compound  case  method  remark  transition level above valence band of bixbyite In2O3 (+4/+3) [eV]
complex of one oxygen vacancy and one added nitrogen atom near the boundary between an amorphous Al$_{2}$O$_{3}$ film and bixbyite-phase In$_{2}$O$_{3}$(001)  5.2 Å into the a-Al$_{2}$O$_{3}$ from interface 1  TASK  one site in one model; the passivant doesn't stay bonded at the defect; includes a wider rearrangement of the stack; the same calculation in HSE06 missed its lab check  0.57